DFT results

Crystal; Symmetry; Method; Energy of mixing ΔE_mix (reference states: CaPdAlGe and CaAuAlGe, both in space group R3m) [meV atom⁻¹]
monoclinic Ca2PdAuAl2Ge2; Pm; PET-MAD-S 1.6 (machine-learned potential); -4.536